According to r2SCAN+rVV10, HfO2:Cr (Pca2₁, 12.5% cation-site substitution, 3.12% of O sites vacant for charge balance) (relaxed lattice parameters and positions (zero stress), one Hf28Cr4O62 SQS, no configurational averaging) has a mean Bader charge of Cr of 1.88 e, a mean Bader charge of Hf of 2.72 e and a mean Bader charge of O of -1.35 e.